Computed values

DFT (r2SCAN) run on Mg2AgAlS4 in I-42m finished: Hill shear modulus = 21.44 GPa, Hill Young's modulus E_H = 57.93 GPa, elastic stiffness coefficient c11 = 84.12 GPa, elastic stiffness coefficient c12 = 56.68 GPa, elastic stiffness coefficient c13 = 56.64 GPa
revPBE0 run on Rb2YSbTe4 in P2/m, same cell size and shape as K2YSbTe4 finished: calculated band gap E_g = 2.38 eV